{"compound": "vanadium", "space_group": "Im-3m", "method": "RPBE + Boltzmann transport with electron-phonon scattering", "remark": "the mean free path is too short for Boltzmann transport to be reliable", "phonon-limited electrical resistivity at 295 K [μΩ cm]": 25.7, "EMFP at 295 K (ρλ product / phonon-limited resistivity) [nm]": 1.39}
{"compound": "δ-yttrium dihydride", "space_group": "Fm-3m", "method": "r²SCAN + Boltzmann transport with electron-phonon scattering", "remark": "this method missed its lab check", "phonon-limited electrical resistivity at 295 K [μΩ cm]": 15.9, "EMFP at 295 K (ρλ product / phonon-limited resistivity) [nm]": 9.46}
{"compound": "GaPtLi2", "space_group": "F-43m", "method": "r²SCAN with spin–orbit coupling + Boltzmann transport", "remark": "the same calculation in r2SCAN missed its lab check", "phonon-limited electrical resistivity at 295 K [μΩ cm]": 9.02, "phonon-limited electrical resistivity at 373 K [μΩ cm]": 11.7, "phonon-limited electrical resistivity at 673 K [μΩ cm]": 21.5}
{"compound": "gold", "method": "RPBE + Boltzmann transport", "phonon-limited electrical resistivity at 295 K [μΩ cm]": 3.29, "phonon-limited electrical resistivity at 373 K [μΩ cm]": 4.18, "phonon-limited electrical resistivity at 673 K [μΩ cm]": 7.56}
{"compound": "ZrOs", "space_group": "Pm-3m", "method": "r²SCAN + Boltzmann transport with electron-phonon scattering", "remark": "this method missed its lab check", "phonon-limited electrical resistivity at 295 K [μΩ cm]": 4.04, "EMFP at 295 K (ρλ product / phonon-limited resistivity) [nm]": 48.9}
{"compound": "B2 PdAl", "space_group": "Pm-3m", "method": "PBEsol + Boltzmann transport", "remark": "the same calculation in r2SCAN missed its lab check", "phonon-limited electrical resistivity at 295 K [μΩ cm]": 7.68, "phonon-limited electrical resistivity at 373 K [μΩ cm]": 9.87, "phonon-limited electrical resistivity at 673 K [μΩ cm]": 18.1}
{"compound": "In2RuLi", "space_group": "Fm-3m", "method": "PBEsol + Boltzmann transport", "remark": "the same calculation in r2SCAN missed its lab check", "phonon-limited electrical resistivity at 295 K [μΩ cm]": 10.1, "phonon-limited electrical resistivity at 373 K [μΩ cm]": 13.0, "phonon-limited electrical resistivity at 673 K [μΩ cm]": 24.0}
{"compound": "beta-ditantalum hydride", "system": "cell setting with a < b < c", "method": "RPBE + Boltzmann transport with electron-phonon scattering", "remark": "the same calculation in r2SCAN missed its lab check", "phonon-limited electrical resistivity along a at 295 K [μΩ cm]": 11.2, "phonon-limited electrical resistivity along b at 295 K [μΩ cm]": 13.0, "ρc(295 K), phonon-limited [μΩ cm]": 12.8, "electron-phonon resistivity ρe-ph at 295 K (inverse of the orientationally averaged conductivity) [μΩ cm]": 12.3, "EMFP at 295 K (ρλ product / phonon-limited resistivity) [nm]": 7.52}
{"compound": "B2 ReTi", "method": "r²SCAN with spin–orbit coupling + Boltzmann transport", "remark": "the same calculation in r2SCAN missed its lab check", "phonon-limited electrical resistivity at 295 K [μΩ cm]": 6.86, "phonon-limited electrical resistivity at 373 K [μΩ cm]": 9.03, "phonon-limited electrical resistivity at 673 K [μΩ cm]": 17.2}
{"compound": "L12 Rh3Ti", "method": "RPBE + Boltzmann transport", "remark": "the same calculation in r2SCAN missed its lab check", "phonon-limited electrical resistivity at 295 K [μΩ cm]": 13.8, "phonon-limited electrical resistivity at 373 K [μΩ cm]": 17.7, "phonon-limited electrical resistivity at 673 K [μΩ cm]": 32.4}
{"compound": "α-lanthanum", "method": "RPBE + Boltzmann transport with electron-phonon scattering", "remark": "the structure isn't fully relaxed; the lattice has imaginary phonons at 295 K in one or more functionals; the mean free path is too short for Boltzmann transport to be reliable", "phonon-limited electrical resistivity along a at 295 K [μΩ cm]": 137, "ρc(295 K), phonon-limited [μΩ cm]": 88.3, "electron-phonon resistivity ρe-ph at 295 K (inverse of the orientationally averaged conductivity) [μΩ cm]": 115, "EMFP at 295 K (ρλ product / phonon-limited resistivity) [nm]": 1.10}
{"compound": "B20 AlPt", "method": "r²SCAN + Boltzmann transport with electron-phonon scattering", "remark": "this method missed its lab check", "phonon-limited electrical resistivity at 295 K [μΩ cm]": 22.6, "EMFP at 295 K (ρλ product / phonon-limited resistivity) [nm]": 16.5}
{"compound": "B2 RhSc", "method": "RPBE + Boltzmann transport with electron-phonon scattering", "remark": "the same calculation in r2SCAN missed its lab check; may not be converged", "phonon-limited electrical resistivity at 295 K [μΩ cm]": 3.71, "EMFP at 295 K (ρλ product / phonon-limited resistivity) [nm]": 44.7}
{"compound": "α-Zr", "space_group": "P63/mmc", "method": "r²SCAN + Boltzmann transport with electron-phonon scattering", "phonon-limited electrical resistivity along a at 295 K [μΩ cm]": 42.8, "ρc(295 K), phonon-limited [μΩ cm]": 36.6, "electron-phonon resistivity ρe-ph at 295 K (inverse of the orientationally averaged conductivity) [μΩ cm]": 40.5, "EMFP at 295 K (ρλ product / phonon-limited resistivity) [nm]": 3.60}
{"compound": "AlMgSi", "space_group": "Pnma", "method": "r²SCAN + Boltzmann transport", "remark": "this method missed its lab check", "phonon-limited electrical resistivity along a at 295 K [μΩ cm]": 35.4, "phonon-limited electrical resistivity along b at 295 K [μΩ cm]": 8.09, "ρc(295 K), phonon-limited [μΩ cm]": 10.6, "orientationally averaged phonon-limited resistivity at 295 K [μΩ cm]": 12.2}
{"compound": "Heusler InCu2Sc", "space_group": "Fm-3m", "method": "RPBE + Boltzmann transport with electron-phonon scattering", "remark": "the same calculation in r2SCAN missed its lab check", "phonon-limited electrical resistivity at 295 K [μΩ cm]": 15.7, "EMFP at 295 K (ρλ product / phonon-limited resistivity) [nm]": 8.72}
{"compound": "L10 HgPt", "method": "PBEsol + Boltzmann transport with electron-phonon scattering", "remark": "the same calculation in r2SCAN missed its lab check", "phonon-limited electrical resistivity along a at 295 K [μΩ cm]": 5.46, "ρc(295 K), phonon-limited [μΩ cm]": 2.66, "electron-phonon resistivity ρe-ph at 295 K (inverse of the orientationally averaged conductivity) [μΩ cm]": 4.04, "EMFP at 295 K (ρλ product / phonon-limited resistivity) [nm]": 28.4}
{"compound": "L10 ZnNi", "method": "PBEsol + Boltzmann transport with electron-phonon scattering", "remark": "the same calculation in r2SCAN missed its lab check", "phonon-limited electrical resistivity along a at 295 K [μΩ cm]": 4.79, "ρc(295 K), phonon-limited [μΩ cm]": 2.37, "electron-phonon resistivity ρe-ph at 295 K (inverse of the orientationally averaged conductivity) [μΩ cm]": 3.57, "EMFP at 295 K (ρλ product / phonon-limited resistivity) [nm]": 27.0}
{"compound": "B2 RuAl", "space_group": "Pm-3m", "method": "PBEsol + Boltzmann transport with electron-phonon scattering", "remark": "the same calculation in r2SCAN missed its lab check", "phonon-limited electrical resistivity at 295 K [μΩ cm]": 6.47, "EMFP at 295 K (ρλ product / phonon-limited resistivity) [nm]": 8.54}
{"compound": "PtSrSb", "space_group": "P-6m2", "method": "r²SCAN + Boltzmann transport with electron-phonon scattering", "remark": "this method missed its lab check; without dispersion, so weakly bound layers or chains may lie too far apart", "phonon-limited electrical resistivity along a at 295 K [μΩ cm]": 18.3, "ρc(295 K), phonon-limited [μΩ cm]": 109, "electron-phonon resistivity ρe-ph at 295 K (inverse of the orientationally averaged conductivity) [μΩ cm]": 25.4, "EMFP at 295 K (ρλ product / phonon-limited resistivity) [nm]": 5.78}
{"compound": "Al5Ni2Zr", "space_group": "I4/mmm", "method": "PBEsol + Boltzmann transport", "remark": "the same calculation in r2SCAN missed its lab check", "phonon-limited electrical resistivity along a at 295 K [μΩ cm]": 11.1, "ρc(295 K), phonon-limited [μΩ cm]": 25.2, "orientationally averaged phonon-limited resistivity at 295 K [μΩ cm]": 13.6}
{"compound": "LiPd", "space_group": "P-6m2", "method": "PBEsol + Boltzmann transport", "remark": "the same calculation in r2SCAN missed its lab check", "phonon-limited electrical resistivity along a at 295 K [μΩ cm]": 2.71, "ρc(295 K), phonon-limited [μΩ cm]": 9.39, "orientationally averaged phonon-limited resistivity at 295 K [μΩ cm]": 3.56}
{"compound": "Ta", "space_group": "Im-3m", "method": "r²SCAN with spin–orbit coupling + Boltzmann transport", "remark": "the mean free path is too short for Boltzmann transport to be reliable", "phonon-limited electrical resistivity at 295 K [μΩ cm]": 14.4, "phonon-limited electrical resistivity at 373 K [μΩ cm]": 18.4, "phonon-limited electrical resistivity at 673 K [μΩ cm]": 33.7}
{"compound": "CsCl-type BeTi", "method": "RPBE + Boltzmann transport with electron-phonon scattering", "remark": "the same calculation in r2SCAN missed its lab check", "phonon-limited electrical resistivity at 295 K [μΩ cm]": 24.1, "EMFP at 295 K (ρλ product / phonon-limited resistivity) [nm]": 13.2}
{"compound": "A15 SnMo3", "space_group": "Pm-3n", "method": "PBEsol + Boltzmann transport", "remark": "the same calculation in r2SCAN missed its lab check", "phonon-limited electrical resistivity at 295 K [μΩ cm]": 17.1, "phonon-limited electrical resistivity at 373 K [μΩ cm]": 22.1, "phonon-limited electrical resistivity at 673 K [μΩ cm]": 40.9}
{"compound": "L12 AlZr3", "method": "r²SCAN + Boltzmann transport", "remark": "this method missed its lab check", "phonon-limited electrical resistivity at 295 K [μΩ cm]": 35.9, "phonon-limited electrical resistivity at 373 K [μΩ cm]": 46.3, "phonon-limited electrical resistivity at 673 K [μΩ cm]": 86.3}
{"compound": "B2 GaIr", "method": "RPBE + Boltzmann transport with electron-phonon scattering", "remark": "the same calculation in r2SCAN missed its lab check", "phonon-limited electrical resistivity at 295 K [μΩ cm]": 12.7, "EMFP at 295 K (ρλ product / phonon-limited resistivity) [nm]": 14.7}
{"compound": "LiPd2Tl", "space_group": "I4/mmm", "method": "RPBE + Boltzmann transport with electron-phonon scattering", "remark": "the same calculation in r2SCAN missed its lab check", "phonon-limited electrical resistivity along a at 295 K [μΩ cm]": 9.25, "ρc(295 K), phonon-limited [μΩ cm]": 3.46, "electron-phonon resistivity ρe-ph at 295 K (inverse of the orientationally averaged conductivity) [μΩ cm]": 5.94, "EMFP at 295 K (ρλ product / phonon-limited resistivity) [nm]": 21.0}
{"compound": "AlScGe", "space_group": "Cmcm", "system": "lattice constants a < c < b", "method": "r²SCAN + Boltzmann transport with electron-phonon scattering", "remark": "this method missed its lab check", "phonon-limited electrical resistivity along a at 295 K [μΩ cm]": 16.0, "phonon-limited electrical resistivity along b at 295 K [μΩ cm]": 30.1, "ρc(295 K), phonon-limited [μΩ cm]": 19.8, "electron-phonon resistivity ρe-ph at 295 K (inverse of the orientationally averaged conductivity) [μΩ cm]": 20.5, "EMFP at 295 K (ρλ product / phonon-limited resistivity) [nm]": 9.63}
{"compound": "CrB-type nickel monoboride", "system": "lattice constants a < c < b", "method": "RPBE + Boltzmann transport with electron-phonon scattering", "remark": "the same calculation in r2SCAN missed its lab check", "phonon-limited electrical resistivity along a at 295 K [μΩ cm]": 13.4, "phonon-limited electrical resistivity along b at 295 K [μΩ cm]": 10.7, "ρc(295 K), phonon-limited [μΩ cm]": 9.46, "electron-phonon resistivity ρe-ph at 295 K (inverse of the orientationally averaged conductivity) [μΩ cm]": 10.9, "EMFP at 295 K (ρλ product / phonon-limited resistivity) [nm]": 10.4}
{"compound": "B2 MgAg", "space_group": "Pm-3m", "method": "r²SCAN + Boltzmann transport", "remark": "this method missed its lab check", "phonon-limited electrical resistivity at 295 K [μΩ cm]": 3.67, "phonon-limited electrical resistivity at 373 K [μΩ cm]": 4.69, "phonon-limited electrical resistivity at 673 K [μΩ cm]": 8.61}
{"compound": "Pd2LaSi2", "space_group": "I4/mmm", "method": "PBEsol + Boltzmann transport", "remark": "the same calculation in r2SCAN missed its lab check", "phonon-limited electrical resistivity along a at 295 K [μΩ cm]": 26.8, "ρc(295 K), phonon-limited [μΩ cm]": 11.2, "orientationally averaged phonon-limited resistivity at 295 K [μΩ cm]": 18.3}